Simulation summary

At the rVV10 level, BiSb3S6 (#6) (remark: without LO-TO splitting) shows a highest phonon wavenumber at q = 0 (without LO–TO splitting) of 272 1/cm.